Calculated properties

a freestanding (100)-oriented ZrO2 thin film 6 cation layers thick, cut from the ferroelectric orthorhombic Pca2_1 phase (polar axis along c, 1×2 supercell, clean surfaces, 1 Ba substituting for Zr in the second cation layer, 1 O vacancy, both per 51 Å² supercell) was studied in PBEsol on r²SCAN+rVV10 geometries (remark: not checked against measurements; includes a lasting rearrangement of the host), where its energy of solution per Ba ion, rock-salt BaO taken up, monoclinic ZrO2 given off equals 0.471 eV per Ba and its dopant-induced shift in the vacuum-level step ΔE_vac (dopant side minus far side) equals -0.03 eV.